First-principles data

gaseous PtMe2(PMe3)⁺, doublet, cation of: dimethyl(trimethylphosphine)platinum by ωB97X-D3(BJ) => shortest center-to-ligand Pt-C distance 2.001 Å, longest center-to-ligand Pt–C distance 2.052 Å, d(Pt–P) 2.289 Å, ∠C–Pt–C 95 degrees, min ∠C-Pt-P 95 degrees, maximum bond angle θ(C-Pt-P) 136 degrees